DFT results

crystal & case & method & remark & result \\
\hline
amorphous SiO$_2$ surface with an OH density of 4.1 nm⁻² & reaction O-H* + Hf(NMe2)4 → O-Hf(NMe2)3* + HNMe2 (Hf(NMe2)4 = tetrakis(dimethylamido)hafnium) at a full inhibitor layer of 1,2,4-triazole (bound by triazole + OH* → C2H2N3* + H2O; 3.4 per nm²), surface cell area 1.45 nm² & HSE06-D3(BJ)//r2SCAN+rVV10 & not checked against measurements; a higher saddle may lie on the way; an unconfirmed saddle; one patch of a glass that a learned potential made; the slab has a lower form & transition-state energy referenced to the reactants at infinite separation 0.04 eV; ΔE‡ (from the adsorbed state) 1.02 eV \\
Si-N bond breaking by H2O, with assistance from H$_3$PO$_4$, in the water-solvated Si(OH)$_3$-N(CH$_3$)$_2$ cluster model of SiCN & 3 extra explicit H2O, [etchant] = 1 M, associative pathway & LC-ωPBE-D3(BJ)/SMD//B3LYP-D4 & this method missed its lab check; ωB97M-V's Si-N barriers are far below those from measured etch rates & Gibbs free energy barrier at 25 °C (largest rise from the reactants or any preceding minimum, including off-path minima) 36.4 kJ/mol; log10 of the Eyring rate constant per bond (s⁻¹) at 25 °C and 1 M etchant 6.4 \\
amorphous InGaZnO4 of low density (5.24 g/cm³) & In atom (bonded to 5 O at 2.05 to 2.22 Å), defect-free, quenched sample 6 & DFT-r2SCAN & such values missed their lab check, which had only other elements; a learned potential made the glass & ¹¹⁵In quadrupole coupling C_Q (eQV_zz/h) 155 MHz; η (EFG) 0.26 \\
gaseous AlH2(Me-amd) & 10 Pa in 100 Pa of N2, Me-amd: N,N'-dimethylacetamidinate & unimolecular rate theory on CCSD(T)//PBE0-D3(BJ) & the same calculation in ωB97M-V missed its lab check on main-group rates & log10 of the total first-order rate constant for one-step unimolecular decomposition, in s⁻¹, at 100 °C -19.0; log10 of the total first-order rate constant for one-step unimolecular decomposition, in s⁻¹, at 200 °C -12.5; log10 of the total first-order rate constant for one-step unimolecular decomposition, in s⁻¹, at 300 °C -8.2; log10 of the total first-order rate constant for one-step unimolecular decomposition, in s⁻¹, at 400 °C -5.2; T(k$_{tot}$ = 0.01 s⁻¹) for one-step unimolecular decomposition 545 °C \\